WVB2 (Imm2) by DFT-PBEsol → E_form 0.1 eV/atom
MnCrAsP (P21), 2/2 SL by SevenNet-0 (machine-learned potential) → E_form -0.5 eV/atom
ordered V3Al0.5Ga0.5 (Pm-3), 1/1 SL by DFT-HSE06 (remark: doubtful: it includes the strain energy of another functional's geometry) → E_form -0.2 eV/atom
Mn2Al4GaGe (P-3m1), 2 + 2 superlattice by DFT-r2SCAN (remark: doubtful) → E_form -0.1 eV/atom